Computed values

Within r2SCAN+rVV10, a surface O atom (bonded to 4 Mg, and to Zr of the adsorbate; 0.6 Å above the adsorbate-free surface's top heavy atom) beside intact adsorbed ZrCp(NMe2)3 on clean MgO(100) surface (adsorption density 0.71 nm⁻²) (remark: a bond of the surface opens) is found to have a shortest bond length O-Mg of 2.17 Å, a longest bond length O-Mg of 2.26 Å and a bond length O-Zr (to the adsorbate) of 2.27 Å.